When Ag2CuRu2 (#139) is calculated with PBEsol (remark: without LO-TO splitting), the highest optical phonon frequency at Γ is 276 cm⁻¹.

We ran HSE06 on C3Nb2V2 (#12) (remark: without LO-TO splitting) and found that its highest optical phonon frequency at Γ is 736 cm⁻¹.

When C5H3At2N (#42) is calculated with PET-MAD-S 1.6+D3(BJ) (machine-learned potential) (remark: without LO-TO splitting), the highest optical phonon frequency at Γ is 3182 cm⁻¹.

We ran SevenNet-0 (machine-learned potential) on AgAl3CuNi3 (#25) (remark: without LO-TO splitting) and found that its highest optical phonon frequency at Γ is 366 cm⁻¹.